Computed values

- a shorted capacitor of polar (Pca21) Hf0.5Zr0.5O2 (001) between Ti(0001) electrodes, 8 cation planes thick, ordered alloy, hcp Ti strained to fit the film, abrupt single-domain model, polarization counted from cubic fluorite, polarized from bottom to top, with one O moved from the film's outermost layer into the electrode at the top interface, one per 79 Å², neutral cell: r²SCAN+rVV10 (remark: not checked against measurements; the film became distorted at an interface) number of electrons donated by the defect to the bottom electrode's own atoms (Bader analysis) -0.02, defect-induced change in total Bader electron population of the top electrode's host atoms -1.50, q_Bader of the moved O -1.49 e, depth of the relocated O measured from the electrode's first metal plane into the electrode 1.10 Å